First-principles data

According to HSE06 on r2SCAN+rVV10 geometries, monoclinic (P21/c) Hf0.5Zr0.5O2 with La on 6.25% of the cation sites, Gd on 6.25% of the cation sites and compensating vacancies on 3.12% of the O sites (stress-free, one quasi-random Hf14Zr14La2Gd2O62 cell) (remark: not checked against measurements; 4f levels left out) has an offset of the highest occupied level from that of the polar Pca2_1 phase, aligned at the anions of 0.08 eV and a ΔE_CBM vs polar Pca21 phase (anion alignment) of -0.29 eV.